Calculated properties

trigonal In3P2As (P3m1, trigonal), neutral missing In atom (v_In) (next to 3 As and 1 P), supercell of 24 atoms / DFT-LDA / average outward displacement of the defect's nearest neighbors -0.364 Å / greatest distance moved by any host atom 0.379 Å
CdInGaO4 (Imma), neutral O vacancy (next to 1 Cd, 1 Ga and 2 In), 28-atom cell / GGA-PBE / average outward displacement of the defect's nearest neighbors -0.100 Å / greatest distance moved by any host atom 0.465 Å
hexagonal TaTiSe4 (P-6m2, hexagonal), neutral missing Se atom (v_Se) (next to 3 Ta), supercell of 24 atoms / PBE+D3(BJ) / average outward displacement of the defect's nearest neighbors 0.225 Å / greatest distance moved by any host atom 0.457 Å
orthorhombic Hf2TiNbN4 (Pmmm, orthorhombic), neutral antisite Ti on the Nb sublattice (Ti_Nb), supercell of 32 atoms / GGA-PBEsol / average outward displacement of the defect's nearest neighbors -0.050 Å / greatest distance moved by any host atom 0.059 Å
tetragonal Cu2NF (P-4m2, tetragonal), neutral missing F atom (v_F), supercell of 32 atoms / GGA-PBE / average outward displacement of the defect's nearest neighbors -0.044 Å / greatest distance moved by any host atom 0.207 Å
rhombohedral ScInN2 (R-3m, rhombohedral), neutral antisite Sc on the In sublattice (Sc_In), supercell of 28 atoms / GGA-PBE / average outward displacement of the defect's nearest neighbors -0.054 Å / greatest distance moved by any host atom 0.062 Å
TiTaCN (R3m), neutral Ta vacancy, 28-atom cell / GGA-PBE / average outward displacement of the defect's nearest neighbors 0.053 Å / greatest distance moved by any host atom 0.153 Å
rhombohedral Si9C (R3m, rhombohedral), neutral missing Si atom (v_Si) (site 8 of 9), supercell of 40 atoms / GGA-PBEsol / average outward displacement of the defect's nearest neighbors -0.277 Å / greatest distance moved by any host atom 0.343 Å
tetragonal IrCo2Ni3Al6 (I4/mmm, tetragonal), neutral missing Al atom (v_Al) (14-fold site), supercell of 24 atoms / GGA-PBE / average outward displacement of the defect's nearest neighbors -0.026 Å / greatest distance moved by any host atom 0.086 Å
triclinic InGaAl2Se6 (P1, triclinic), neutral missing Se atom (v_Se) (site 2 of 6), supercell of 30 atoms / GGA-PBEsol / average outward displacement of the defect's nearest neighbors -0.498 Å / greatest distance moved by any host atom 0.601 Å
trigonal HfSSe (P3m1, trigonal), neutral missing S atom (v_S), supercell of 27 atoms / PBE+D3(BJ) / average outward displacement of the defect's nearest neighbors 0.315 Å / greatest distance moved by any host atom 0.316 Å
monoclinic H4SnN2F2 (C2/m, monoclinic), neutral missing Sn atom (v_Sn), supercell of 36 atoms / rev-vdW-DF2 (remark: doubtful: the cell, or its vacuum, may be too small for this result) / average outward displacement of the defect's nearest neighbors 0.290 Å / greatest distance moved by any host atom 1.026 Å
monoclinic InGa2As3 (Cm, monoclinic), neutral antisite Ga on the In sublattice (Ga_In), supercell of 30 atoms / DFT-LDA / average outward displacement of the defect's nearest neighbors -0.134 Å / greatest distance moved by any host atom 0.138 Å
monoclinic TiMoAl6 (C2/m, monoclinic), neutral missing Al atom (v_Al) (next to 8 Al, 2 Mo and 2 Ti), supercell of 24 atoms / r2SCAN meta-GGA / average outward displacement of the defect's nearest neighbors -0.019 Å / greatest distance moved by any host atom 0.097 Å
rhombohedral PbZnSeTe (R3m, rhombohedral), neutral antisite Te on the Pb sublattice (Te_Pb), supercell of 28 atoms / PBE+D3(BJ) / average outward displacement of the defect's nearest neighbors -0.084 Å / greatest distance moved by any host atom 1.045 Å
SnSi4C5 (P3m1), neutral Si vacancy (site 1 of 4), 30-atom cell / GGA-PBEsol / average outward displacement of the defect's nearest neighbors 0.328 Å / greatest distance moved by any host atom 0.381 Å
orthorhombic BaPd2SbBi (Pmm2, orthorhombic), neutral missing Bi atom (v_Bi) (4-fold site), supercell of 30 atoms / GGA-PBE / average outward displacement of the defect's nearest neighbors -0.032 Å / greatest distance moved by any host atom 0.107 Å
C15 CaNi2 (Fd-3m, cubic), neutral antisite Ca on the Ni sublattice (Ca_Ni), supercell of 24 atoms / GGA-PBEsol / average outward displacement of the defect's nearest neighbors 0.114 Å / greatest distance moved by any host atom 0.127 Å
hexagonal Li11Mg (P-6m2, hexagonal), neutral missing Mg atom (v_Mg), supercell of 48 atoms / GGA-PBEsol / average outward displacement of the defect's nearest neighbors -0.008 Å / greatest distance moved by any host atom 0.025 Å
triclinic Ga2Se2S (P1, triclinic), neutral antisite S on the Se sublattice (S_Se) (site 3 of 4), supercell of 30 atoms / GGA-PBE / average outward displacement of the defect's nearest neighbors -0.037 Å / greatest distance moved by any host atom 0.057 Å
C11b tungsten disilicide, neutral missing Si atom (v_Si), supercell of 27 atoms / GGA-PBE / average outward displacement of the defect's nearest neighbors -0.012 Å / greatest distance moved by any host atom 0.137 Å
hexagonal Ta4NbN5 (P-6m2, hexagonal), neutral antisite Nb on the Ta sublattice (Nb_Ta) (site 2 of 2), supercell of 40 atoms / r2SCAN meta-GGA / average outward displacement of the defect's nearest neighbors 0.010 Å / greatest distance moved by any host atom 0.011 Å
orthorhombic NaAlSi (Cmme, orthorhombic), neutral missing Na atom (v_Na), 24-atom supercell at -1% (110) epitaxial strain / GGA-PBE / average outward displacement of the defect's nearest neighbors -0.052 Å / greatest distance moved by any host atom 0.131 Å
tetragonal SnGeSi14 (P-42m, tetragonal), neutral missing Si atom (v_Si) (site 1 of 5), supercell of 32 atoms / GGA-PBEsol / average outward displacement of the defect's nearest neighbors -0.222 Å / greatest distance moved by any host atom 0.578 Å
Y2InN3 (I4/mmm), neutral Y-on-In antisite, 30-atom cell / GGA-PBEsol / average outward displacement of the defect's nearest neighbors -0.005 Å / greatest distance moved by any host atom 0.037 Å
Zr4Al2CN (P-3m1), neutral N vacancy, 32-atom cell / GGA-PBEsol / average outward displacement of the defect's nearest neighbors 0.061 Å / greatest distance moved by any host atom 0.062 Å
TiTa3Al2C2 (P3m1), neutral Al-on-Ta antisite (site 1 of 3), 32-atom cell / r2SCAN meta-GGA / average outward displacement of the defect's nearest neighbors 0.002 Å / greatest distance moved by any host atom 0.051 Å
GeSiO4 (Cmmm), neutral Ge-on-Si antisite, 24-atom cell / GGA-PBEsol / average outward displacement of the defect's nearest neighbors 0.068 Å / greatest distance moved by any host atom 0.082 Å
Bi2GeO5 (Cmc21), neutral Bi vacancy, 32-atom cell / r2SCAN meta-GGA / average outward displacement of the defect's nearest neighbors 0.403 Å / greatest distance moved by any host atom 0.869 Å
tetragonal ZrMoTe8 (P422, tetragonal), neutral missing Mo atom (v_Mo), supercell of 40 atoms / GGA-PBE / average outward displacement of the defect's nearest neighbors -0.070 Å / greatest distance moved by any host atom 0.294 Å
ilmenite nickel titanate (R-3, rhombohedral), neutral missing O atom (v_O), supercell of 40 atoms / GGA-PBEsol (remark: not the ground state) / average outward displacement of the defect's nearest neighbors 0.060 Å / greatest distance moved by any host atom 0.324 Å
rhombohedral GeSi2N4 (R3m, rhombohedral), neutral missing N atom (v_N) (site 3 of 4), supercell of 28 atoms / GGA-PBEsol / average outward displacement of the defect's nearest neighbors -0.009 Å / greatest distance moved by any host atom 0.194 Å